DFT results

With DFT-PBEsol, we obtain for V<sub>O</sub>[0] (next to 1 Hf and 1 Zr) in Zr<sub>3</sub>HfO<sub>8</sub> (space group P-42m) (24-atom supercell, elemental reference states) a ΔE<sub>f</sub> of 6.1 eV. With DFT-PBEsol, we obtain for a neutral Al monovacancy in ordered In0.5Ga0.25Al0.25As (space group R3m) (32-atom cell, from the pure elements) a ΔE<sub>f</sub> of 3.4 eV. With SevenNet-l3i5 (machine-learned potential), we obtain for a neutral C interstitial in WCo3 (space group Pm-3m) (32-atom cell, from the pure elements) a ΔE<sub>f</sub> of 0.7 eV. Calculations on a neutral Cd vacancy (site 2 of 3) in Cd3ZnS4 (space group P3m1) (32-atom cell, from the pure elements) with revPBE (remark: doubtful: it includes the strain energy of another functional's geometry) yield a ΔE<sub>f</sub> of 3.4 eV. Calculations on V<sub>O</sub>[0] in iridium dioxide (space group P4<sub>2</sub>/mnm) (in the iridium-rich limit, using a cell of 24 atoms) with DFT-PBEsol yield a ΔE<sub>f</sub> of 2.3 eV. With DFT-PBEsol, we obtain for a neutral Ba-on-Sr antisite in BaSrO2 (space group C2/m) (under -3.6% of biaxial strain in the (11-20) plane ({110} on the underlying cubic axes), 36-atom cell, from the pure elements) (remark: doubtful) a ΔE<sub>f</sub> of 0.6 eV. With DFT-r2SCAN, we obtain for a neutral Ta vacancy in AlTaO4 (space group Pbcn) (48-atom cell, from the pure elements) a ΔE<sub>f</sub> of 18.5 eV. Calculations on Ga<sub>i</sub>[0] in theta-Ga<sub>2</sub>Cu (in the gallium-rich limit, using a cell of 24 atoms) with DFT (LDA) (remark: doubtful: it includes the strain energy of another functional's geometry) yield a ΔE<sub>f</sub> of 1.3 eV. With DFT-PBEsol, we obtain for Fe<sub>Cu</sub>[0] (next to 4 S) in FeCu<sub>2</sub>SSe<sub>2</sub> (space group P3m1) (36-atom supercell, elemental reference states) a ΔE<sub>f</sub> of -0.3 eV. With MACE-MPA-0 (machine-learned potential), we obtain for a neutral Ag-on-Hf antisite (next to 4 Ag and 8 Hf) in Hf2AgCd (space group P4mm) (under -1.5% of biaxial strain in the (001) plane, 32-atom cell, from the pure elements) a ΔE<sub>f</sub> of 1.1 eV. With MS2, we obtain for Si<sub>C</sub>[0] in carborundum (space group I4/mmm) (in-plane strain: +2% biaxial, plane: (001), cell size: 32 atoms, μ_Si at the Si-rich limit) (remark: doubtful: it includes the strain energy of another functional's geometry) a ΔE<sub>f</sub> of 5.6 eV. With DFT-PBEsol, we obtain for H<sub>i</sub>[0] in SnSiC<sub>2</sub> (space group P3m1) (32-atom supercell, elemental reference states) a ΔE<sub>f</sub> of 2.0 eV. Calculations on V<sub>Th</sub>[0] in ThGeSe (space group I4/mmm) (30-atom supercell, elemental reference states) with LAK (remark: doubtful: it includes the strain energy of another functional's geometry) yield a ΔE<sub>f</sub> of 5.0 eV. Calculations on H<sub>i</sub>[0] in MoReO<sub>6</sub> (space group P4mm) (32-atom supercell, elemental reference states) with DFT-r2SCAN (remark: doubtful) yield a ΔE<sub>f</sub> of -0.6 eV. With DFT-r2SCAN, we obtain for V<sub>N</sub>[0] (next to 6 Al) in Al<sub>3</sub>ScN<sub>4</sub> (space group Pm-3m) (32-atom supercell, elemental reference states) a ΔE<sub>f</sub> of 6.2 eV. With DFT (LDA), we obtain for a neutral O interstitial in ZrSi5N8 (space group I-4) (28-atom cell, from the pure elements) a ΔE<sub>f</sub> of -0.7 eV. Calculations on Hf<sub>i</sub>[0] in hafnium dioxide (space group P4<sub>2</sub>/nmc) (in-plane strain: -3% biaxial, plane: (001), cell size: 24 atoms, μ_O at the O-rich limit) with SevenNet-0 (machine-learned potential) yield a ΔE<sub>f</sub> of 16.5 eV. Calculations on a neutral Ti-on-Ge antisite in TiPtGe (space group I-4m2) (under +0.8% of biaxial strain in the (001) plane (on the ordered crystal's own axes), 24-atom cell, from the pure elements) with SevenNet-l3i5+D3(BJ) (machine-learned potential) yield a ΔE<sub>f</sub> of 2.0 eV. With PBE+D4, we obtain for V<sub>N</sub>[0] (next to 3 Al and 1 In) in AlInN<sub>2</sub> (space group R3m) (28-atom supercell, elemental reference states) (remark: doubtful: it includes the strain energy of another functional's geometry) a ΔE<sub>f</sub> of 3.8 eV. With PBE+D3(BJ), we obtain for Mo<sub>W</sub>[0] in MoWSe<sub>4</sub> (space group P-6m2) (24-atom supercell, elemental reference states) a ΔE<sub>f</sub> of -0.4 eV. With DFT (LDA), we obtain for a neutral Sn vacancy in SnSi3 (space group R3m) (28-atom cell, Si-rich) (remark: doubtful: it includes the strain energy of another functional's geometry) a ΔE<sub>f</sub> of 3.8 eV. With PBE+D4, we obtain for V<sub>Br</sub>[0] in a sheet of CuCa<sub>2</sub>O<sub>2</sub>Br<sub>2</sub> (28-atom supercell, elemental reference states) (remark: doubtful: it includes the strain energy of another functional's geometry) a ΔE<sub>f</sub> of 2.8 eV. With LAK, we obtain for O<sub>i</sub>[0] in MoWS<sub>3</sub>Se (space group P3m1) (24-atom supercell, elemental reference states) (remark: doubtful: it includes the strain energy of another functional's geometry) a ΔE<sub>f</sub> of 2.0 eV. Calculations on a neutral Se monovacancy in ordered CdS0.25Se0.25Te0.5 (space group R3m) (32-atom cell, from the pure elements) with PET-OMAD-S (machine-learned potential) yield a ΔE<sub>f</sub> of 2.6 eV. With PBE+D3(BJ), we obtain for V<sub>In</sub>[0] (site 2 of 2) in indium(II) sulfide (space group P-6m2) (in-plane strain: +3% biaxial, plane: (0001), cell size: 32 atoms, μ_In at the In-rich limit) a ΔE<sub>f</sub> of 2.9 eV. Calculations on a neutral Te vacancy in Hg4TeS3 (space group P-43m) (32-atom cell, from the pure elements) with DFT (LDA) (remark: doubtful: it includes the strain energy of another functional's geometry) yield a ΔE<sub>f</sub> of 2.0 eV. Calculations on V<sub>O</sub>[0] (next to 1 Ge and 2 Sn) in Sn<sub>2</sub>SiGeO<sub>8</sub> (space group Immm) (24-atom supercell, elemental reference states) with LAK (remark: doubtful: it includes the strain energy of another functional's geometry) yield a ΔE<sub>f</sub> of 4.7 eV. With DFT-PBE, we obtain for V<sub>Hg</sub>[0] in B2 HgMn (in the manganese-rich limit, using a cell of 32 atoms) a ΔE<sub>f</sub> of 1.5 eV. With DFT (LDA), we obtain for V<sub>Ge</sub>[0] (site 2 of 11) in Ge<sub>11</sub>Si (space group P1) (in the silicon-rich limit, using a cell of 24 atoms) (remark: doubtful: it includes the strain energy of another functional's geometry) a ΔE<sub>f</sub> of 2.6 eV. With PET-MAD-S 1.6 (machine-learned potential), we obtain for V<sub>Te</sub>[0] in zirconium(IV) telluride (space group P-3m1) (in-plane strain: -0.75% biaxial, plane: (0001), cell size: 27 atoms, μ_Zr at the Zr-rich limit) (remark: doubtful: it includes the strain energy of another functional's geometry) a ΔE<sub>f</sub> of 0.7 eV. Calculations on V<sub>Se</sub>[0] (next to 3 W) in MoWS<sub>2</sub>Se<sub>2</sub> (space group P3m1) (24-atom supercell, elemental reference states) with DFT-PBEsol (remark: doubtful: it includes the strain energy of another functional's geometry) yield a ΔE<sub>f</sub> of 3.0 eV. Calculations on Pd<sub>Se</sub>[0] in PdSeS (space group P2<sub>1</sub>/c) (24-atom supercell, elemental reference states) with SevenNet-l3i5 (machine-learned potential) (remark: doubtful: it includes the strain energy of another functional's geometry) yield a ΔE<sub>f</sub> of 0.7 eV.